Within DD-r2SCANH, SrSnS₂ in R-3m, no. 166 is found to have a theoretical lowest direct bandgap of 2.132 eV.